Computed values

Compound, System, Method, Remark, ΔH_rxn(298 K) [eV]
reaction Mo(C6H6)2(g) + 3 NH3(g) → Mo(s) + 9/2 C2H4(g) + 3 HCN(g), -, ωB97M-V with measured sublimation enthalpies, this method missed its lab check, 4.43
reaction Ru(EtCp)(dmpd)(g) + 4 CH3CH2OH(g) → Ru(s) + 4 CH3CHO(g) + 7 C2H4(g), "dmpd: 2,4-dimethylpentadienyl", ωB97M-V with measured sublimation enthalpies, this method missed its lab check, 5.09
reaction Rh(acac)(cod)(g) + 67/2 H2O2(g) → Rh(s) + 13 CO2(g) + 43 H2O(g), "acac: acetylacetonate, cod: 1,5-cyclooctadiene", ωB97M-V with measured sublimation enthalpies, this method missed its lab check, -109.49
reaction Ir(MeCp)(cod)(g) + 75/4 O2(g) → Ir(s) + 14 CO2(g) + 19/2 H2O(g), "cod: 1,5-cyclooctadiene", ωB97M-V with measured sublimation enthalpies, this method missed its lab check, -80.86